{"formula": "Mg2Cd3S5", "sg": "R-3m", "case": "+1% biaxial strain in the (10-10) plane", "xc": "DFT (r2SCAN)", "mean atomic volume [Å3/atom]": 20}